Calculated properties

4H-SiC, substitutional Zr on the C site, 4H phase, Zr displaced from the quasi-cubic C site on relaxation, +2 charge state, 1×10²⁰ defects per cm³, without phonon-electron scattering, isotropic average by PBEsol (partly with r²SCAN force constants) + T-matrix and Boltzmann transport (remark: the same calculation in r2SCAN missed its lab check on dopants that give free carriers; the defect's scattering is probably a little low; from a small supercell, whose images affect the defect strongly) → κ_L (300 K, boundary MFP 20 nm) 19.4 W m-1 K-1, κ_L (300 K, boundary MFP 100 nm) 34.0 W m-1 K-1, κ_L (300 K, boundary MFP 1000 nm) 50.5 W m-1 K-1